Calculated properties

compound; symmetry; system; functional; remark; Seebeck coefficient at 600 K and a carrier concentration of 1e+18 cm⁻³ [μV K⁻¹]; Seebeck coefficient at 600 K and a carrier concentration of 1e+19 cm⁻³ [μV K⁻¹]; Seebeck coefficient at 600 K and a carrier concentration of 1e+20 cm⁻³ [μV K⁻¹]; Seebeck coefficient at 600 K and a carrier concentration of 1e+21 cm⁻³ [μV K⁻¹]
La3Ga2AlO9; P-3m1; electrons as charge carriers; HSE06 + spin-orbit coupling; -; -549; -352; -168; -46
Li4Sr3Sb4; Immm; electrons; r²SCAN + spin-orbit coupling; The undoped crystal's own electrons and holes change the coefficient by 10 μV/K or more up to 10²⁰ per cm³ at 300 K, up to 10²⁰ at 600 K and up to 10²⁰ at 900 K, and the second set's often at heavier doping and lower temperature too. Those values hang on the overlap, and on giving electrons and holes the same relaxation time. r2SCAN can close a real gap. HSE06 gives these bands no gap; -6; -7; -13; -28
tricalcium tungstate (Ca3WO6); R-3; electrons as charge carriers; HSE06 + spin-orbit coupling; -; -733; -535; -337; -140
Sr2WO5; C2/c; electrons as charge carriers; r²SCAN + spin-orbit coupling; -; -636; -439; -253; -119
Ba4Si2Te5Se3; P1; p-type transport; r²SCAN + spin-orbit coupling; -; 565; 369; 189; 52
Li8Pb3; R-3m; p-type transport; r²SCAN + spin-orbit coupling; The undoped crystal's own electrons and holes change the coefficient by 10 μV/K or more up to 10²⁰ per cm³ at 300 K, up to 10²¹ at 600 K and up to 10²¹ at 900 K, and the second set's often at heavier doping and lower temperature too. Those values hang on the overlap, and on giving electrons and holes the same relaxation time. r2SCAN can close a real gap. HSE06 gives these bands no gap; 4; 4; 4; 3
lithium orthoniobate (Li3NbO4); P2/c; p-type transport; r²SCAN + spin-orbit coupling; -; 809; 610; 413; 220
Ba2ZrSe2S2; I4/mmm; p-type transport; HSE06 + spin-orbit coupling; -; 663; 466; 281; 124